Calculated properties

Task: estimate the r²SCAN+rVV10 result for one Ne atom in SnO₂ in non-crystalline form (at one cell's bottleneck, in a ring of 6 Sn and 6 O atoms, centred 1.53 Å from the nearest atom of the undisturbed glass, closest contact Ne to O 2.14 Å) (remark: not checked against measurements; a learned potential made the glass; bonds of the glass change).
Answer: permeation energy barrier ΔE_perm (top of the easiest pathway through the glass, with the free gas as zero) 2.47 eV, energy barrier for diffusion along the easiest path through the glass (highest point minus lowest-energy site) 2.61 eV and zero-point energy (ZPE) correction to the energy barrier for permeation 0.04 eV

Task: estimate the r2SCAN meta-GGA result for Cl substituting for Co at the Σ9 (221)[1-10] symmetric tilt grain boundary in fluorite CoSi2 (substituting for Co 0.6 Å from the boundary plane, one solute atom per 1.27 nm²) (remark: not checked against measurements).
Answer: solute segregation energy, referenced to a substitutional site in bulk CoSi₂ (negative values favour segregation) 0.02 eV

Task: estimate the DFT (PBEsol) result for the band of the Si-H stretch of SiH bonded to three Si (mixed with the Ge-H stretch of GeH3 bonded to Si; 3 modes per cell) at the reacting site after the step Ge2H6(g) → GeH3* + GeH3* (at two bonded surface atoms (bare Si and bare Ge)) on Si(110) covered with hydrogen except at the reacting site (1.3 nm² per periodic cell) (remark: not checked against measurements; the product may have lower forms).
Answer: surface-normal component of the infrared intensity per cell 7.6 km/mol

Q: What does HSE06 hybrid DFT give for the niobium-vacancy pair (NbZr–VO) in baddeleyite (ZrO₂) (charge +2, spin 1/2, on the O site with 3 Zr at a mean 2.09 Å, about C1 symmetry, nucleus: Zr with 7 O at 2.05 to 2.28 Å, 3.4 Å from the atom with the most spin) (remark: hardly checked against measurements for such a metal; the isotropic part lacks core polarization)?
A: The Zr-91 spin-dipolar hyperfine constant A_dip (A∥ = A_iso + 2A_dip) is -0.90 MHz.

Q: What does r²SCAN+rVV10 give for a wurtzite-phase Al₀.₆₇Sc₀.₃₃N(0001) layer between two molybdenum (110) contacts held at the same potential (8 cation planes thick, ordered alloy with zigzag chains of the rarer cation, bcc Mo strained to fit the film, abrupt single-domain model, with 1/3 N added for each outermost cation at its top interface, polarized toward the top interface, at the interface that the polarization points toward) (remark: not checked against measurements)?
A: The film–electrode spacing, measured from the outermost cations to the first electrode plane is 2.90 Å, the rumpling of the electrode's first atomic plane is 0.33 Å, the areal charge density σ of the nearer electrode half from Bader analysis is 1.36 e/nm², the average Bader charge of the film's outermost N atoms is -2.04 e and the maximum height of the film's N atoms above its outermost cation plane is 1.74 Å.

Task: estimate the binary-encounter-Bethe (BEB) theory on G0W0 levels//ωB97X-D3(BJ) result for gaseous Ir(CO)(PH3) (name: carbonyl(phosphine)iridium) (remark: not checked against measurements).
Answer: total electron impact ionisation cross-section at 50 eV 15.9 Å², total electron impact ionisation cross-section at 70 eV 16.4 Å², total electron impact ionisation cross-section at 100 eV 15.7 Å², total electron impact ionisation cross-section at 200 eV 12.3 Å², total electron impact ionisation cross-section at 500 eV 7.20 Å² and total electron impact ionisation cross-section at 1000 eV 4.36 Å²

Task: estimate the DD-RSH-CAM result for a bismuth-on-scandium substitution (BiSc) in ScAl₇N₈ (Cm) (alloy with ordered site occupancies).
Answer: ZPL energy for electron capture by the +2 charge state 3.11 eV, Franck–Condon relaxation energy on electron trapping by the +2 charge state 0.85 eV, average phonon energy ⟨ħω⟩ for electron trapping at a defect of charge +2 88 meV, Huang–Rhys factor (lower bound) for electron capture in the +2 charge state 9.6, classical ΔE_b for nonradiative electron capture at charge +2 1.51 eV and emission maximum assuming radiative electron capture by a center of charge +2 2.26 eV

Q: What does r²SCAN+rVV10 give for a polar o-phase (Pca21) ZrO₂ (001) film with 6 layers of metal ions and vacuum on both sides (c-axis polarization, 1×2 cell (53 Å²) containing 1 O vacancy and 2 Y in place of Zr, the dopants in the outermost cation plane on the P− side, with 2 OH⁻ adsorbed on P+ and 2 H⁺ on P−) (remark: not checked against measurements; includes a lasting rearrangement of the host)?
A: The average change in bond vectors upon doping, cation layer 1 counted from the polarization-positive face is 0.00 Å, the average change in bond vectors upon doping, cation layer 2 counted from the polarization-positive face is 0.01 Å, the average change in bond vectors upon doping, cation layer 3 counted from the polarization-positive face is 0.02 Å, the average change in bond vectors upon doping, cation layer 4 counted from the polarization-positive face is 0.08 Å, the average change in bond vectors upon doping, cation layer 5 counted from the polarization-positive face is 0.33 Å and the average change in bond vectors upon doping, cation layer 6 counted from the polarization-positive face is 0.46 Å.

Q: What does DFT (PBEsol) give for B1 MgO with 8 substitutional Cd on the Mg sublattice per 16-formula-unit supercell (SQS, no configurational averaging, zero stress, space group: P1, pseudocubic axes: a ≤ b ≤ c) (remark: the same calculation in PBEsol on the r2SCAN+rVV10 structure missed its lab check; the gap is narrow, which makes responses unsure)?
A: The electronic contribution to the permittivity along a is 4.82, the ε_∞ along b is 4.82 and the electronic (ion-clamped) permittivity along c is 4.83.

Q: What does B3LYP-D4/C-PCM give for the first intermediate in the aqueous cleavage of the Si-N bond of Si(NH2)2-NH in the ring Si(NH2)2NH(SiH2NH)3 (a cluster model of silicon nitride) by acid hydrolysis with H3O⁺ (3 further explicit waters, etchant at 1 mol/L, associative path; at this point: adduct)?
A: The length of the Si–N bond to the leaving group is 1.732 Å, the Si–O bond distance (new bond) is 1.894 Å and the angle subtended at the central atom by the added group and the leaving group is 91 °.

Q: What does RPBE give for diffusion of the Si vacancy along the coincidence interface of tetragonal MoSi2(110) with TiN(001) (lattices matched 6:12 by surface cells, in-plane rotation 1.7°, TiN lattice strained to fit by 2.7% and -3.8%) (remark: the same calculation in r2SCAN missed its lab check; an idealized interface)?
A: The migration barrier in the easiest direction minus the bulk's, plus the segregation energy is -1.20 eV.

Task: estimate the rev-vdW-DF2 result for the reaction Ir(EtCp)(chd)* → Ir(cyclo[CH2CHCHCHCHCH])(EtCp)* + H* on Ir(211) precovered with 7.7 NH per nm² (1.82 nm² cell, chd: 1,3-cyclohexadiene) (remark: this method missed its lab check on clean surfaces' barriers; it binds differently on the clean surface; the clean surface's value is doubtful).
Answer: ΔE_TS relative to the clean surface (gas-phase reference for both) 3.65 eV

Task: estimate the DFT (PBEsol) result for rutile TiO2 with 1 W for Ti and 2 N for O in 16 formula units (lowest arrangement found, stress-free, space group Fmm2) (remark: not checked against measurements).
Answer: lowest optical phonon frequency at q = 0 (48-atom cell, no non-analytic correction) 41 cm-1 and maximum optical phonon frequency at Γ (48-atom cell, LO–TO splitting neglected) 991 cm-1

Task: estimate the PBE0-D3(BJ)//ωB97X-D3(BJ) result for the reactant complex of the gas-phase protolysis InCl3 + PH3 → In(PH2)Cl2 + HCl (singlet) (remark: not checked against measurements).
Answer: enthalpy change from the free reactants at 298 K -71.0 kJ/mol

Task: estimate the r2SCAN meta-GGA result for a Ga vacancy near the GaN(11̄00)/SiO₂ interface (in GaN, 6.2 Å from interface 2, bonded to 4 N atoms) (remark: one site in one model; the same calculation in HSE06 missed its lab check).
Answer: (0/-1) charge transition level above the VBM of GaN 0.97 eV, (-1/-2) charge transition level above the VBM of GaN 1.46 eV and (-2/-3) charge transition level above the VBM of GaN 1.93 eV

Q: What does r2SCAN meta-GGA give for Er on Ge's site in diamond-cubic Ge (Fd-3m) (charge +1, Er relaxed off the site) (remark: rough, as its electronic state depends on the k-points; its structure depends on the supercell's size)?
A: The length of each of the 2 shortest Er–Ge contacts, counting neighbors of Er and of its unrelaxed position is 2.69 Å and the Er–Ge distance (3rd to 4th nearest Ge among the neighbors of Er and of its initial site) is 2.83 Å.